Computed values

H4NF (P6_3mc); r2SCAN meta-GGA; low-frequency dielectric constant: 4.1
half-Heusler BiPtDy; LDA+U; magnetic moment per atom: 1.64 Bohr magnetons per atom